DFT results

When intermetallic SrMgCu4 [F-43m] is calculated with r2SCAN, the interband ε2 (0.5 eV) is 97, the interband ε2 (0.75 eV) is 48, the interband ε2 (1 eV) is 24, the interband ε2 (1.25 eV) is 20, the interband ε2 (1.5 eV) is 21 and the interband ε2 (2 eV) is 12.